[r2SCAN meta-GGA] Lu2S4Sr (space group Pnma, #62): volume = 23.8 Å³/atom
[r2SCAN meta-GGA] La2Pt3Si (space group R-3m, #166): volume = 19.5 Å³/atom
[r2SCAN+rVV10] Ge3LiSbTe5 (space group Cm, #8), no spin: volume = 27.6 Å³/atom
[r2SCAN+rVV10] MgRhSn4 (space group I4/mcm, #140): volume = 22.0 Å³/atom
[r2SCAN+rVV10] Ag16Cd7Ge8RhSe24Te8 (space group P1, #1): volume = 26.9 Å³/atom
[r2SCAN meta-GGA] GePdSc2 (space group P2_1/m, #11): volume = 19.1 Å³/atom
[r2SCAN meta-GGA] ZrSbH (space group P4/nmm): volume = 15.9 Å³/atom
[r2SCAN meta-GGA] RhSn4 (space group I4_1/acd, #142): volume = 23.3 Å³/atom